1. 1T-titanium diselenide, +1% biaxial strain parallel to (0001), zero out-of-plane strain: r²SCAN mean density of states in a window of roughly ±0.2 eV centred on E_F 0.225 states/eV per atom, Fermi-surface average of v_F 3.678 10⁵ m/s
2. hexagonal Mo₂SSe₃ in P6̄m2: PBE+D3(BJ) lattice parameter a 3.244 angstrom, cell parameter along the c axis 25.13 angstrom, crystal density 6.681 g/cm³, average nearest-neighbor distance 2.486 angstrom, shortest Mo–X distance (X in the first shell) 2.413 angstrom, longest Mo bond length in the first coordination shell 2.529 angstrom
3. lithium fluoride (LiF), uniaxially strained by +1.6% along [001]: GGA-PBEsol (remark: doubtful) harmonic average of the effective mass of holes over crystal directions 2.411 m_e
4. manganese(II) fluoride (MnF₂), isolated sheet: HSE theoretical E_g 4.90 eV
5. monoclinic V₃WO₈ in C2/m: vdW-DF-C09 (remark: doubtful: it includes the strain energy of another functional's geometry) E_f -2.67 eV/atom
6. Sn₃S₄Se₂, isolated sheet, ε_biax = +0.5% in plane: GGA-PBE (remark: doubtful) conduction band minimum below the vacuum level 4.89 eV
7. rhombohedral gold (Au) in R3̄m: EAM (force field) (remark: without LO-TO splitting) highest optical phonon frequency at Γ 111 1/cm
8. tetragonal TiHf₃N₄ in I4/mmm, (001)-plane biaxial strain: +2.4%: PET-MAD-S 1.6 (machine-learned potential) cell volume per atom 11.6 Å3/atom